Computed values

When the reaction Mo((CH3)3CN)(N(CH3)2)2* → Mo((CH3)3CN)(N(CH3)2)* + N(CH3)2* on Mo(111) is calculated with RPBE//rev-vdW-DF2 (remark: this method puts whole depositions too far uphill), the energy change of the surface reaction, each species adsorbed on its own is -0.37 eV.

When the reaction Mo(C6H6)2 → Mo(C6H6)* + C6H6 at a full inhibitor layer of acetylacetone (enol) (bound by Hacac + OH* → C5H7O2* + H2O; 3.6 per nm²) on amorphous Al$_2$O$_3$ film surface with an areal OH density of 7.2/nm² (1.11 nm² of surface per supercell) is calculated with rev-vdW-DF2//r²SCAN+rVV10 (remark: not checked against measurements; a structure isn't fully relaxed; one patch of a glass that a learned potential made; the slab has a lower form), the reaction energy from the separated reactants to the adsorbed products is 0.74 eV and the overall energy change of reaction from isolated reactants to isolated products is 1.22 eV.

When the reaction BuSH → SBu* + H* (by S-H scission; BuSH = butanethiol) on bare Ru(10-10) (0.92 nm² cell) is calculated with RPBE//r²SCAN+rVV10 (remark: not checked against measurements; its electronic state is in doubt; r2SCAN+rVV10's magnetism here may be an artefact), the reaction energy from the separated reactants to the adsorbed products is -1.56 eV.

We ran r²SCAN+rVV10 on the reaction C6H9* + H2O → hexyne + OH* at a full inhibitor layer of 3-hexyne (bound by hexyne → C6H9* + ½ H2; 2.7 per nm²) on bare Cu(111) (1.48 nm² cell) (remark: this method missed its lab check on layers' densities and losses) and found that its reaction energy from the separated reactants to the adsorbed products is -1.06 eV, its overall energy change of reaction from isolated reactants to isolated products is 0.67 eV and its product desorption energy is 1.73 eV.

When the reaction CH3* + H* → CH4(g) (recombinative desorption) at two neighbouring top atoms (Ga-CH3 and Ga-H) on otherwise H-covered GaN(0001), strained by +1.5% in its plane (H on three top atoms in four, 1.08 nm² cell) is calculated with rev-vdW-DF2//r²SCAN+rVV10 (remark: not checked against measurements), the ΔE$_{rxn}$ (separated products) is 1.91 eV, the surface reaction energy excluding product desorption is 1.64 eV and the E$_{des}$ of the gaseous product is 0.27 eV.

We ran HSE06-D3(BJ)//r²SCAN+rVV10 on the reaction N-H* + SiMe(NMe2)3 → N-SiMe(NMe2)2* + HNMe2 (SiMe(NMe2)3 = tris(dimethylamino)(methyl)silane) on amorphous Si$_3$N$_4$ with surface densities of 4.3 NH$_2$ and 4.3 NH per nm² (1.16 nm² of surface per supercell) (remark: not checked against measurements; its edge-sharing tetrahedra may be unusually reactive; one patch of a glass that a learned potential made; the slab has a lower form) and found that its reaction energy from the separated reactants to the adsorbed products is -1.22 eV, its overall energy change of reaction from isolated reactants to isolated products is -0.73 eV and its product desorption energy is 0.49 eV.

When the reaction CpH* → (Cp)* + H* on N/Ti-terminated TiN(100) is calculated with optB88-vdW//rev-vdW-DF2 (remark: not checked against measurements), the energy change of the surface reaction, each species adsorbed on its own is -0.34 eV.

We ran optB88-vdW//rev-vdW-DF2 on the carbon-depositing step CCC* → C2* + C* on mixed aluminum/cobalt-terminated CoAl(110) (remark: not checked against measurements; the program warned about an electronic state) and found that its energy change of the surface reaction, each species adsorbed on its own is 0.05 eV.

When the elementary step NiCl$_2$* + SiH$_3$* → NiCl* + SiH$_3$Cl* on Ni/Si-terminated NiSi(111) is calculated with RPBE//rev-vdW-DF2 (remark: this method puts whole depositions too far uphill), the energy change of the surface reaction, each species adsorbed on its own is 0.40 eV.

When the reaction Hf(MeCp)2Me(OMe) → C14H19HfO* + H* (by C-H scission; Hf(MeCp)2Me(OMe) = methoxo(methyl)bis(methylcyclopentadienyl)hafnium) at a full inhibitor layer of (dimethylamino)trimethylsilane (bound by SiMe3(NMe2) → SiC5H14N* + ½ H2; 2.0 per nm²) on bare W(110) slab (1.48 nm² of surface per supercell) is calculated with r²SCAN+rVV10 (remark: not checked against measurements; the inhibitors move aside, over an unknown barrier), the reaction energy from the separated reactants to the adsorbed products is -0.80 eV.

When Ru(PF$_3$)$_4$* → Ru(PF$_3$)$_3$* + PF$_3$* on Al-terminated RuAl(100) is calculated with RPBE//rev-vdW-DF2 (remark: this method puts whole depositions too far uphill; an adsorbate has partly split), the energy change of the surface reaction, each species adsorbed on its own is -2.15 eV.

We ran rev-vdW-DF2//r²SCAN+rVV10 on the reaction [C2H3O2]* + CoCp2 → C5H5* + [C2H3O2]Co(C5H5) (CoCp2 = bis(cyclopentadienyl)cobalt) at a full inhibitor layer of acetic acid (bound by AcOH + OH* → C2H3O2* + H2O; 0.7 per nm²) on methylated a-SiO$_2$ representing SiOCH, with surface densities of 2.8 nm⁻² for Si-CH$_3$ and 1.4 nm⁻² for OH (1.45 nm² of surface per supercell) (remark: not checked against measurements; one patch of a glass that a learned potential made; the by-product is still bonded; the slab may have a lower form) and found that its ΔE (separated reactants → intermediate with by-product still attached) is 1.15 eV.